First-principles data

Calculations on Ge-site Bi (Bi_Ge) (site 1 of 2) in Fe2P-type Pd2Ge (dopant: Bi, 16.7%) with SCAN yield a density of states N(E) averaged over approximately EF ± 0.4 eV of 0.194 states/eV per atom.

Calculations on a (11-20)-oriented ordered Sn0.2Ge0.8S0.2Se0.8 surface (R3m) (3.9 Å slab) with DFT-PBEsol yield an EA of 3.90 eV.

Calculations on a (010)-oriented Al3BNP3 surface (Cm) (3.5 Å slab) with DFT-PBEsol yield an EA of 3.64 eV.

With MACE-MPA-0 (machine-learned potential), we obtain for Rh-site Cu (Cu_Rh) (14-fold site) in Sc2FeRh5B2 (P4/mbm) (site fraction 1/20) an energy of substitution of 1.26 eV.

With SG4, we obtain for Pt-site Pd (Pd_Pt) (site 2 of 3) in Pt5Zn (P4/mmm) (site fraction 1/20) a density of states N(E) averaged over approximately EF ± 0.4 eV of 1.064 states/eV per atom.

With DFT-PBEsol, we obtain for ordered Ba1.5Ca0.5Ag2SeTeF2 (I4mm) a heat of formation of -1.98 eV/atom.

Calculations on the (11-20) surface of CuGeAsS (R3m) (3.8 Å film) with r2SCAN+SOC yield an EA of 4.19 eV.

Calculations on the (110) surface of Au2Al (Fm-3m) (17.0 Å film) with optPBE-vdW yield a density of states N(E) averaged over approximately EF ± 0.2 eV of 0.351 states/eV per atom.